{"compound": "ordered MgZr₀.₅Ti₀.₅O₃", "space_group": "P2₁/c, #14", "method": "rigid-ion Morse (force field)", "Debye temperature ΘD from the average sound velocity [K]": 713.3}
{"compound": "Mg3Cd3Zn2O8", "space_group": "Amm2", "system": "neutral Mg-on-Cd antisite (site 1 of 2), 32-atom cell", "method": "DFT-HSE06", "calculated largest energy gap near the Fermi level [eV]": 1.998, "calculated energy separation between the highest filled and lowest empty states [eV]": 1.998}
{"compound": "magnesium lanthanum palladium arsenide (MgLa₂Pd₃As₄)", "space_group": "P-4m2, #115", "system": "neutral La monovacancy (VLa), vs. pure elements, 40 atoms/cell", "method": "PET-MAD-S 1.6 (machine-learned potential)", "formation energy E_f [eV]": 4.0}
{"compound": "AlB2-type UB₂", "system": "La dopant on a U site (LaU), 1 of 12 replaced", "method": "DFT-r2SCAN", "substitution energy [eV]": 1.9}
{"compound": "intermetallic CaSc₂Pd₂", "space_group": "P4/mbm, #127", "system": "(100) slab, film thickness 11.7 Å", "method": "DFT-PBEsol", "surface formation energy [J/m2]": 1.2}
{"compound": "ordered WGe₀.₅Si₁.₅", "space_group": "Immm, #71", "system": "(010) slab, film thickness 7.9 Å", "method": "DFT-r2SCAN", "work function Φ [eV]": 4.5}
{"compound": "intermetallic Ca₂RuIrSn₄", "space_group": "Amm2, #38", "method": "DFT-PBEsol", "density of states N(E) averaged over approximately EF ± 0.4 eV [states/eV per atom]": 0.464}
{"compound": "intermetallic RhCoPt₂", "space_group": "R-3m, #166", "method": "DFT-r2SCAN", "net spin moment [μB/atom]": 0.9}
{"compound": "calcium copper arsenide (CaCuAs)", "space_group": "I4₁md, #109", "system": "(110) slab, film thickness 4.3 Å", "method": "HSEsol+SOC", "remark": "doubtful: this k-mesh is coarse for a metal", "valence band maximum below the vacuum level [eV]": 4.3}
{"compound": "Se", "space_group": "Pm-3m", "system": "(111) surface, 12.9 Å film", "method": "WC", "surface formation energy [J/m2]": 0.4, "experiment": "Se (P3121): mean surface energy = 0.291 J/m² (sessile drop)"}
{"compound": "ordered Hf₀.₅Ti₁.₅C", "space_group": "P6₃/mmc, #194", "method": "MGGAC", "density of states N(E) averaged over approximately EF ± 0.4 eV [states/eV per atom]": 0.542}
{"compound": "scandium zirconium telluride (ScZrTe)", "space_group": "P4/nmm, #129", "system": "(001) slab, film thickness 7.9 Å", "method": "DFT-r2SCAN", "work function Φ [eV]": 2.7}
{"compound": "intermetallic Mg₂ZrRh", "space_group": "F-43m, #216", "system": "Sn dopant on a Mg site (SnMg) (next to 4 Mg and 4 Zr), 1 of 16 replaced", "method": "vdW-DF2", "density of states N(E) averaged over approximately EF ± 0.4 eV [states/eV per atom]": 0.759}
{"compound": "ordered SrIn₀.₅Ga₁.₅O₄", "space_group": "R-3m, #166", "method": "DFT-r2SCAN", "aggregate shear-wave velocity VS [km/s]": 2.281, "Debye temperature ΘD from the average sound velocity [K]": 326.0}
{"compound": "intermetallic MoPd₉Ag₂", "space_group": "P4/mmm, #123", "system": "Pt dopant on a Pd site (PtPd) (site 1 of 4), 1 of 18 replaced", "method": "WC", "density of states N(E) averaged over approximately EF ± 0.4 eV [states/eV per atom]": 0.993}
{"compound": "intermetallic HfCu₂Al", "space_group": "P6₃/mmc, #194", "system": "neutral Cu monovacancy (VCu), vs. pure elements, 32 atoms/cell", "method": "DFT-HSE06", "remark": "doubtful: it includes the strain energy of another functional's geometry", "formation energy E_f [eV]": 1.3}